{"compound": "LaCr4Al8", "space_group": "I4/mmm", "system": "(100) surface plane, outermost layer LaAl4, subsurface Al", "method": "r2SCAN meta-GGA", "electron work function [eV]": 3.98}
{"compound": "V2MnRu", "space_group": "P4/mmm", "system": "(001) surface plane, outermost layer V, subsurface Mn", "method": "r2SCAN meta-GGA", "electron work function [eV]": 3.35}
{"compound": "Sr2MgReO6", "space_group": "I4/m", "system": "(101) surface, ending in Mg over O", "method": "r2SCAN meta-GGA", "electron work function [eV]": 2.47}
{"compound": "TiNiGa", "space_group": "P-62m", "system": "(10-10) surface, ending in half a plane of TiNiGa over Ga", "method": "r2SCAN meta-GGA", "electron work function [eV]": 4.22}
{"compound": "CrMnIr2", "space_group": "P4/mmm", "system": "(100) surface plane, outermost layer MnIr, subsurface CrIr", "method": "r2SCAN meta-GGA", "electron work function [eV]": 4.80}
{"compound": "HfZr2NiIr2Ga3", "space_group": "Amm2", "system": "(010) surface plane, outermost layer Zr, subsurface Ir", "method": "r2SCAN meta-GGA", "electron work function [eV]": 3.99}
{"compound": "CeRhSi3", "space_group": "I4mm", "system": "(100) surface plane, outermost layer CeRhSi3, subsurface CeRhSi3", "method": "r2SCAN meta-GGA", "electron work function [eV]": 3.89}
{"compound": "ThZn4", "space_group": "I4/mmm", "system": "(001) surface, ending in half a plane of Zn over Th", "method": "r2SCAN meta-GGA", "electron work function [eV]": 3.86}